First-principles data

rev-vdW-DF2 predicts that the reaction CH3C(CH3)NCHC* → CH3C(CH2)NCHC* + H* on Si-terminated NiSi2(111) (remark: not checked against measurements) has an energy change of the surface reaction, each species adsorbed on its own of 0.01 eV.
HSE06 + Boltzmann transport with a constant mean free path gives Pt$_{5}$CdAs [P4/mmm, tetragonal] (DFT-r2SCAN optimised crystal structure) (remark: the same calculation in r2SCAN missed its lab check) an ordinary R$_{H}$ (B ∥ a, B → 0, 295 K) of 5.21 ×10⁻¹⁰ m³/C, a weak-field ordinary Hall constant at 295 K for a c-axis field (positive if hole-like) of 3.80 ×10⁻¹⁰ m³/C and an ordinary Hall coefficient R$_{0}$ in the weak-field limit at 295 K, averaged over directions (negative for electron-like carriers) of 4.74 ×10⁻¹⁰ m³/C.
ωB97M-V//ωB97X-D3(BJ) gives the gas-phase dissociation GeCl2(NMe3) → GeCl2 + NMe3 (remark: not checked against measurements) a D_0 of 1.15 eV.
r2SCAN with spin–orbit coupling gives SrNi$_{2}$Al$_{9}$ [P6/mmm, hexagonal] (DFT-r2SCAN optimised crystal structure) a ρλ along the a axis at constant λ of 21.2 ×10⁻¹⁶ Ω m², a ρ₀λ product along c (constant mean free path approximation) of 15.8 ×10⁻¹⁶ Ω m² and a product of bulk resistivity and electron mean free path ρ$_{0λ}$ (constant λ, conductivity averaged over directions) of 19.0 ×10⁻¹⁶ Ω m².
PBE0-D3(BJ)//ωB97X-D3(BJ) gives the gas-phase ion-pair formation e⁻ + AuMe(PH3) → Au(PH3)⁺ + CH3⁻ + e⁻ (remark: not checked against measurements) an E$_{th}$ (thermochemical, 0 K) of 9.78 eV.
RPBE//r2SCAN+rVV10 gives the reaction O-H* + SiCl4 → O-SiCl3* + HCl (first ligand exchange) on α-cristobalite SiO2(101) with 4.9 single silanols per nm² (1.63 nm² cell) (remark: r2SCAN+rVV10 missed its lab check on barriers) a barrier height referenced to the adsorbed state of 1.13 eV, an energy of the transition state above the separated reactants of 1.38 eV, a reverse barrier from the adsorbed products of 1.54 eV and an effective energy barrier including the desorption step (largest climb from any state to any later state) of 1.38 eV.
r²SCAN predicts that D022 Al3Hf(112) with a flat, clean surface (primitive 2D unit cell of the surface) has a Δd$_{12}$ of -1.0 %.
DD-PBE0 predicts that nitrogen substituting for oxygen in amorphous indium gallium zinc oxide (In:Ga:Zn = 1:1:2) (O site, original bond lengths 1.97 Å (Zn) and 2.12, 2.17, 2.30 Å (In)) (remark: a learned potential made the glass; not checked against measurements, and a related check on crystals missed; one site in one model) has an O vacancy filling energy relative to ½N$_{2}$ (q = 0 empty, q = -1 filled, E$_{F}$ at the CBM, negative if exothermic) of -0.22 eV and an O vacancy filling energy relative to ½N$_{2}$ (q = +2 empty, q = -1 filled, E$_{F}$ at the CBM, negative if exothermic) of -0.87 eV.
LDA gives the antipolar Pbca polymorph of Hf$_{0.5}$Zr$_{0.5}$O$_{2}$ co-substituted with lanthanum (6.25% of metal sites) and titanium (3.12% of metal sites) and compensated by oxygen vacancies (1.56% of oxygen sites) (zero stress, one Zr$_{15}$Hf$_{14}$La$_{2}$TiO$_{63}$ special quasirandom structure (SQS)) (remark: not checked against measurements) a ΔE relative to the polar Pca2_1 phase of -10.6 meV per formula unit.
transition-state theory on RPBE//r2SCAN+rVV10 gives the reaction H* + H* → H2(g) (recombinative desorption) at the two atoms of one dimer (Ge-H and Ge-H) on otherwise clean Si(001)-(2×1) with a Ge top layer (2.36 nm² surface cell) (remark: r2SCAN+rVV10 missed its lab check on barriers; a higher saddle may lie on the way; other bonds change too; the surface rearranged as it relaxed) a log₁₀ of the first-order rate constant for barrier crossing at 400 °C, in s⁻¹ of 0.6, a log₁₀ of the first-order rate constant for barrier crossing at 600 °C, in s⁻¹ of 3.6, a log₁₀ of the first-order rate constant for barrier crossing at 800 °C, in s⁻¹ of 5.5 and a log₁₀ of the first-order rate constant for barrier crossing at 1000 °C, in s⁻¹ of 6.8.
r2SCAN + Boltzmann transport with a constant mean free path gives CaRu2P2 [I4/mmm] (r2SCAN structure) (remark: this method missed its lab check; the bands' parts of the mean Hall coefficient nearly cancel, so unequal scattering could change even its sign) an ordinary R$_{H}$ (B ∥ a, B → 0, 295 K) of 2.30 ×10⁻¹⁰ m³/C, a weak-field ordinary Hall constant at 295 K for a c-axis field (positive if hole-like) of -3.52 ×10⁻¹⁰ m³/C and an ordinary Hall coefficient R$_{0}$ in the weak-field limit at 295 K, averaged over directions (negative for electron-like carriers) of 0.359 ×10⁻¹⁰ m³/C.
r2SCAN+rVV10//rev-vdW-DF2 predicts that decomposition of adsorbed BHOH to adsorbed BH and adsorbed OH on the Mo(321) surface (remark: not checked against measurements) has an energy change of the surface reaction, each species adsorbed on its own of -0.69 eV.